{"compound": "Si3CGe2", "space_group": "P3m1, No. 156", "system": "neutral v_{Ge} center (site 2 of 2), 24-atom cell, chemical potentials of the pure elements", "method": "SevenNet-l3i5 (machine-learned potential)", "formation enthalpy [eV]": 0.87}
{"compound": "C15 ZrW2", "system": "neutral W_{Zr} center, W-rich limit, 24-atom supercell", "method": "rev-vdW-DF2", "formation enthalpy [eV]": 1.32}
{"compound": "YScIn2N4", "space_group": "Pmmm, No. 47", "system": "neutral N_{i} center, 32-atom cell, chemical potentials of the pure elements", "method": "GGA-PBEsol", "formation enthalpy [eV]": 2.10}
{"compound": "stishovite (SiO2)", "system": "neutral O_{i} center, -3.6% biaxial (001) strain, 24-atom supercell, Si-rich conditions", "method": "GGA-PBE", "formation enthalpy [eV]": 9.96}
{"compound": "TiAl2", "space_group": "Cmmm", "system": "neutral C interstitial, 36-atom cell, Ti-rich", "method": "DFT-LDA", "remark": "doubtful: it includes the strain energy of another functional's geometry", "formation enthalpy [eV]": 0.06}
{"compound": "galena (PbS)", "space_group": "Fm-3m, No. 225", "system": "neutral v_{S} center, S-rich limit, 32-atom supercell", "method": "PET-OMat-S (machine-learned potential)", "formation enthalpy [eV]": 2.18}
{"compound": "dhcp Al", "space_group": "P6_3/mmc, No. 194", "system": "neutral v_{Al} center (site 1 of 2), 36-atom cell, chemical potentials of the pure elements", "method": "DFT-LDA", "remark": "doubtful", "formation enthalpy [eV]": 0.71}
{"compound": "D022 Mn3Ga", "space_group": "I4/mmm, No. 139", "system": "neutral v_{Ga} center, Ga-rich limit, 32-atom supercell", "method": "PET-OMat-S (machine-learned potential)", "formation enthalpy [eV]": 2.42}
{"compound": "PtCuAl4", "space_group": "R-3m, No. 166", "system": "neutral Pt_{Al} center (10-fold site), 24-atom cell, chemical potentials of the pure elements", "method": "GGA-PBEsol", "remark": "doubtful: a label or description may not fit the structure that was computed", "formation enthalpy [eV]": -0.10}
{"compound": "ScYSi2O7", "space_group": "C2, No. 5", "system": "neutral Li_{i} center, 33-atom cell, chemical potentials of the pure elements", "method": "PET-OMat-S (machine-learned potential)", "formation enthalpy [eV]": -0.13}
{"compound": "hexagonal close-packed Ag", "system": "neutral v_{Ag} center, 36-atom cell, chemical potentials of the pure elements", "method": "GGA-PBEsol", "formation enthalpy [eV]": 1.02, "measured": "Ag (fcc, Fm-3m): vacancy formation energy 1.1 eV"}
{"compound": "W3MoSi8", "space_group": "P2/m, No. 10", "system": "neutral v_{W} center (site 2 of 2), 24-atom cell, chemical potentials of the pure elements", "method": "GGA-PBEsol", "formation enthalpy [eV]": 3.26}
{"compound": "InGaAs2", "space_group": "P1, No. 1", "system": "neutral v_{As} center (site 6 of 6), 24-atom cell, chemical potentials of the pure elements", "method": "PBE+D3(BJ)", "remark": "doubtful: it includes the strain energy of another functional's geometry", "formation enthalpy [eV]": 1.74}
{"compound": "Al2PAs", "space_group": "R3m, No. 160", "system": "neutral P_{i} center, -1% biaxial strain in the (0001) plane (cubic {111}), 28-atom supercell, referenced to the pure elements", "method": "MACE-MPA-0 (machine-learned potential)", "formation enthalpy [eV]": 2.78}
{"compound": "SiGe5N8", "space_group": "Pm, No. 6", "system": "neutral v_{N} center (site 2 of 8), 28-atom cell, chemical potentials of the pure elements", "method": "GGA-PBE", "remark": "doubtful: it includes the strain energy of another functional's geometry", "formation enthalpy [eV]": 2.22}
{"compound": "AuAsO4", "space_group": "C2/c, No. 15", "system": "neutral v_{Au} center, 36-atom cell, chemical potentials of the pure elements", "method": "MACE-MPA-0 (machine-learned potential)", "remark": "doubtful: it relaxed to a cell whose proportions differ from the given one's by over 8%", "formation enthalpy [eV]": 4.21}